We ran HSE on Li2PaO3 (space group Cmmm, orthorhombic) and found that its theoretical E_g (direct) is 1.58 eV.